When In3Au3Ni3Ag (P3m1, no. 156) is calculated with SevenNet-l3i5 (machine-learned potential), the volume is 18.4 Å³/atom.
When TaNb3B4 (Pm-3m) is calculated with r²SCAN+D3(BJ), the density of states within about 0.2 eV of the Fermi level is 0.205 states/eV per atom.
We ran r2SCAN meta-GGA on KBaP (F-43m) and found that its volume is 37.1 Å³/atom.
When VNaCs2I6 (P-3m1, no. 164) is calculated with DFT (PBEsol) (remark: doubtful: the average over energy may be far from the value at the Fermi level itself, and can even change the other way), the density of states within about 0.2 eV of the Fermi level is 0.704 states/eV per atom.
We ran PET-OMAD-S (machine-learned potential) on Zn5In2 (R-3m, no. 166) and found that its formation energy is 0.09 eV/atom.
When HfMnF6 (Fm-3m, no. 225) (parallel (FM) spin order) is calculated with HSE06 hybrid DFT, the largest spin moment on one atom is 4.667 μB.
When BiPbRb (P6_3mc, no. 186) is calculated with SevenNet-0 (machine-learned potential), the elastic constant C44 is 4.90 GPa, the Poisson's ratio (Hill average) is 0.354, the longitudinal speed of sound in a polycrystal is 1.554 km/s, the transverse speed of sound in a polycrystal is 0.739 km/s and the elastic Debye temperature is 69.39 K.
We ran mBEEF on Ti2PtSe2Te4 (P-6m2, no. 187) (at the lattice parameters of PtMo2Se2Te4) and found that its density of states within about 0.2 eV of the Fermi level is 0.558 states/eV per atom.
We ran PBE0-1/3 on C30H18 (P21/c) (at 2 GPa) and found that its computed band gap is 4.23 eV.
We ran DFT (PBEsol) on Mn4Ta2GeSi (P4/mmm, no. 123) and found that its net magnetic moment is 0.07 μB/atom.
We ran HSE06 hybrid DFT on Ga3In2P5 (Cm, no. 8) (-2.4% uniaxial deformation along [010]) and found that its lattice constant a is 13.22 Å, its lattice constant b is 3.879 Å, its lattice constant c is 9.813 Å, its density is 4.471 g/cm³, its mean distance to the nearest neighbour is 2.394 Å and its shortest distance from P to its first shell of neighbours is 2.358 Å.
When Zn8SSe7 (P3m1, no. 156) is calculated with r2SCAN meta-GGA, the mean electron effective mass is 0.14 m_e.
We ran evGW0@r²SCAN on Zr2HfS6 (P-31m, no. 162) and found that its computed band gap is 1.98 eV.
We ran rVV10 on InFe2Ti (P4/mmm, no. 123) and found that its magnetocrystalline anisotropy per volume (positive for an easy axis) is -0.255 MJ/m³, its orbital moment of the most magnetic element is 0.029 μB, its Poisson's ratio (Hill average) is 0.276, its longitudinal speed of sound in a polycrystal is 5.611 km/s, its transverse speed of sound in a polycrystal is 3.119 km/s and its elastic Debye temperature is 426.0 K.
When gold(III) chloride (P2_1/c, no. 14) is calculated with rev-vdW-DF2, the formation energy is -0.39 eV/atom. Experimentally, it has a formation enthalpy of -118.4 kJ/mol, or -0.3068 eV/atom (298 K).
We ran DFT-LDA on HfGa2O5 (Cmcm, no. 63) (remark: doubtful) and found that its hole mass (harmonic mean over directions) is 1.148 m_e.
When NiIr3Si2 (Ibam, no. 72) is calculated with r²SCAN-L (remark: doubtful: it includes the strain energy of another functional's geometry), the formation energy is -0.46 eV/atom.
When Si2CSn (Pmm2, no. 25) is calculated with r2SCAN meta-GGA, the lattice constant b is 4.599 Å, the density is 4.449 g/cm³, the mean distance to the nearest neighbour is 2.208 Å and the longest distance from C to its first shell of neighbours is 2.299 Å.
When CaCu6Ge2 (P4/mmm) is calculated with PET-OMAD-S (machine-learned potential), the elastic constant C44 is 54.01 GPa, the Poisson's ratio (Hill average) is 0.334, the longitudinal speed of sound in a polycrystal is 4.520 km/s, the transverse speed of sound in a polycrystal is 2.258 km/s and the elastic Debye temperature is 309.5 K.
We ran r2SCAN meta-GGA on WCrN2 (Cm, no. 8) (-1.5% isotropic strain within the (001) plane) and found that its net magnetic moment is 0.00 μB/atom.
When BeZnPb2As4 (C2) is calculated with PET-MAD-S 1.6 (machine-learned potential), the volume is 25.0 Å³/atom.
We ran r²SCAN-L on ScGa2Al2 (I4/mmm) (on the lattice of YbGa2Al2) and found that its density of states within about 0.2 eV of the Fermi level is 0.560 states/eV per atom.
We ran r²SCAN-L on WMn3O8 (P2, no. 3) (remark: not the ground state) and found that its spin polarisation near the Fermi level is 92.95 % and its largest spin moment on one atom is 3.519 μB.
When Al3InAs4 (Fmmm, no. 69) is calculated with r2SCAN meta-GGA, the computed band gap is 0.00 eV.